Calculated properties

Crystal	Symmetry	Case	Method	Calculated band gap E_g [eV]	lab value
sodium lithium rhodium hydride Na2LiRhH6	P-3m1	-	LDA	2.59	-
Li2PbSnS2Se2	P2	-0.75% (001) biaxial strain	HSE	2.62	-
lead titanium bismuth selenide Pb2TiBiSe6	R-3	-1% (0001) biaxial strain	HSE	0.00	-
cyclohexasulfur (S)	-	+2.25% (0001) biaxial strain	DSH	4.30	unstrained S (native sulfur, Fddd): band gap 2.6 eV (approximate)
2H-SiC	P63mc	started as wurtzite	RS-DDH	3.30	band gap 3.3 eV (2H, 298 K, indirect, approximate)
CoW intermetallic	Pm-3m	at the lattice parameters of CoFe	LDA	0.00	-
WTi2S2Se4	P3m1	-3% (0001) biaxial strain	rev-vdW-DF2	0.00	-
La2BiSbO4Te2	Amm2	-	HSE	1.35	-
Cd5S3Se2	Immm	+1.5% shear, axes [001] and [100]	GGA-PBEsol	0.00	-
HfZr2S6	C2/m	-	HSE12s	1.70	-
Ge2Sn3ZnO6	P4mm	under 1 GPa	HSE	1.12	-
C22H12S2	P2_1	under 6 GPa	vdW-DF-cx	0.99	-